First-principles data

Q: What does GGA-PBEsol give for MgYRu in No. 63 (remark: without LO-TO splitting)?
A: The highest optical phonon frequency at Γ is 359 cm^-1.